Formula  Case  Theory  Remark  Result
amorphous InGaZnO4  In atom (neighbours O at 2.04, 2.07, 2.12, 2.14 and 2.20 Å; nearest metal Ga at 3.15 Å; 3.76 Å from the defect) at an O vacancy holding one H (charge 0; as H on metal; the missing O was bonded to 1 In, 2 Ga and 1 Zn; nearest metals Ga at 1.8 Å, Zn at 2.1 Å, In at 2.3 Å, Ga at 2.4 Å and In at 3.3 Å)  r²SCAN  a learned potential made the glass; it may ionize in a larger cell; this form is never the stable one in HSE06  net s spin on the atom (in its PAW sphere) 0.004 electrons; net p spin on the atom (in its PAW sphere) 0.002 electrons; net d spin on the atom (in its PAW sphere) 0.000 electrons
reaction Ni(iPr-dad)2* → Ni(CH3CH(CH3)NCHCHNC(CH3)CH3)(iPr-dad)* + H* on Al/Ni-terminated NiAl(110) precovered with 21.9 Ni per nm²  1.64 nm² cell, iPr-dad: 1,4-diisopropyl-1,4-diazabutadiene  harmonic transition-state theory on RPBE//rev-vdW-DF2  may be too fast, as any rise to the separated fragments isn't counted; the reactant is unbound in this method, so this means little  log10 of the forward rate constant in s⁻¹ (200 °C) 5.2; log10 of the forward rate constant in s⁻¹ (300 °C) 6.6; log10 of the forward rate constant in s⁻¹ (400 °C) 7.6
anatase titanium dioxide  Cr_{Ti}, charge 0, spin 1, about C2v symmetry, nucleus: O with 2 Ti at 1.88 to 1.89 Å and 1 Cr at 2.06 Å, 2.06 Å from the atom with the most spin  DD-PBE0 on HSE06 geometries  -  isotropic ¹⁷O hyperfine coupling a 0.26 MHz; axial ¹⁷O hyperfine coupling b (A∥ = a + 2b) -1.88 MHz; quadrupole coupling eQVzz/h of ¹⁷O 1.76 MHz; net spin on the atom (in its Voronoi cell) 0.008 electrons
ZnSe (F-43m) with As on 3.12% of the Se sites (6.9×10²⁰ cm⁻³)  periodic array of neutral dopants, at the undoped r2SCAN lattice, no spin-orbit coupling  TASK on r2SCAN geometries  not checked against measurements  spectral weight kept by the unfolded band (at the Fermi surface) 61 %; share of the band on As (at the Fermi surface) 17 %; share of the band on the replaced atom before doping (at the Fermi surface) 2.4 %